Computed values

PBE+D4 run on B2 Ga1 N2 Sb1 (Cm) finished: volume per atom = 14.3 Å³ per atom
PBE run on C2 In1 Sc6 Sn1 (Fm-3m) finished: volume per atom = 18.7 Å³ per atom